Simulation summary

AMSET without the carriers' screening of phonons (r2SCAN's bands fitted to HSE06's, with spin-orbit coupling) gives indium dibromide (Pnna, #52) a mobility of holes at 600 K by AMSET of 0.0 cm²/(V s), a peak power factor with holes at 600 K by AMSET of 0.6 μW/(cm K²), a Seebeck coefficient with 10¹⁹ holes per cm³ at 600 K by AMSET of 480 μV/K, a peak figure of merit with holes at 600 K for an assumed lattice of 0.04, a mobility of holes at 600 K by AMSET along the second-best axis of 0.0 cm²/(V s) and a rate at which polar phonons scatter holes in the pure crystal at 600 K of 1674.5 per ps.
AMSET without the carriers' screening of phonons (r2SCAN's bands fitted to HSE06's, with spin-orbit coupling) predicts that TlKBr₄ (Pnna, #52) has a mobility of holes at 600 K by AMSET of 0.0 cm²/(V s), a peak power factor with holes at 600 K by AMSET of 0.4 μW/(cm K²), a Seebeck coefficient with 10¹⁹ holes per cm³ at 600 K by AMSET of 445 μV/K, a peak figure of merit with holes at 600 K for an assumed lattice of 0.03, a mobility of holes at 600 K by AMSET along the second-best axis of 0.0 cm²/(V s) and a rate at which polar phonons scatter holes in the pure crystal at 600 K of 1357.6 per ps.
AMSET without the carriers' screening of phonons (r2SCAN's bands fitted to HSE06's, with spin-orbit coupling) predicts that chalcopyrite magnesium germanium phosphide has a mobility of holes at 600 K by AMSET of 51 cm²/(V s), a peak power factor with holes at 600 K by AMSET of 20.7 μW/(cm K²), a Seebeck coefficient with 10¹⁹ holes per cm³ at 600 K by AMSET of 364 μV/K, a peak figure of merit with holes at 600 K for an assumed lattice of 0.63, a mobility of holes at 600 K by AMSET along the second-best axis of 45 cm²/(V s) and a rate at which polar phonons scatter holes in the pure crystal at 600 K of 52.6 per ps.
AMSET without the carriers' screening of phonons (r2SCAN's bands fitted to HSE06's, with spin-orbit coupling) predicts that wurtzstannite copper zinc silicon selenide has a mobility of holes at 600 K by AMSET of 23 cm²/(V s), a peak power factor with holes at 600 K by AMSET of 9.3 μW/(cm K²), a Seebeck coefficient with 10¹⁹ holes per cm³ at 600 K by AMSET of 366 μV/K, a peak figure of merit with holes at 600 K for an assumed lattice of 0.36, a mobility of holes at 600 K by AMSET along the second-best axis of 13 cm²/(V s) and a rate at which polar phonons scatter holes in the pure crystal at 600 K of 96.8 per ps.
AMSET without the carriers' screening of phonons (r2SCAN's bands fitted to HSE06's, with spin-orbit coupling) predicts that cubic antiperovskite Ca₃PN has a mobility of holes at 600 K by AMSET of 15 cm²/(V s), a peak power factor with holes at 600 K by AMSET of 6.6 μW/(cm K²), a Seebeck coefficient with 10¹⁹ holes per cm³ at 600 K by AMSET of 343 μV/K, a peak figure of merit with holes at 600 K for an assumed lattice of 0.30, a mobility of holes at 600 K by AMSET along the second-best axis of 15 cm²/(V s) and a rate at which polar phonons scatter holes in the pure crystal at 600 K of 232.5 per ps.
AMSET without the carriers' screening of phonons (r2SCAN's bands fitted to HSE06's, with spin-orbit coupling) gives CuMg2InS4 (I-42m) a mobility of holes at 600 K by AMSET of 3 cm²/(V s), a peak power factor with holes at 600 K by AMSET of 8.9 μW/(cm K²), a Seebeck coefficient with 10¹⁹ holes per cm³ at 600 K by AMSET of 553 μV/K, a peak figure of merit with holes at 600 K for an assumed lattice of 0.44, a mobility of holes at 600 K by AMSET along the second-best axis of 4 cm²/(V s) and a rate at which polar phonons scatter holes in the pure crystal at 600 K of 248.6 per ps.
AMSET without the carriers' screening of phonons (r2SCAN's bands fitted to HSE06's, with spin-orbit coupling) gives B3 magnesium telluride a mobility of holes at 600 K by AMSET of 8 cm²/(V s), a peak power factor with holes at 600 K by AMSET of 8.4 μW/(cm K²), a Seebeck coefficient with 10¹⁹ holes per cm³ at 600 K by AMSET of 440 μV/K, a peak figure of merit with holes at 600 K for an assumed lattice of 0.36, a mobility of holes at 600 K by AMSET along the second-best axis of 8 cm²/(V s) and a rate at which polar phonons scatter holes in the pure crystal at 600 K of 193.8 per ps.
AMSET without the carriers' screening of phonons (r2SCAN's bands fitted to HSE06's, with spin-orbit coupling) predicts that BeSiP₂ (I4̄2d, #122) has a mobility of holes at 600 K by AMSET of 120 cm²/(V s), a peak power factor with holes at 600 K by AMSET of 61.9 μW/(cm K²), a Seebeck coefficient with 10¹⁹ holes per cm³ at 600 K by AMSET of 450 μV/K, a peak figure of merit with holes at 600 K for an assumed lattice of 1.59, a mobility of holes at 600 K by AMSET along the second-best axis of 120 cm²/(V s) and a rate at which polar phonons scatter holes in the pure crystal at 600 K of 22.9 per ps.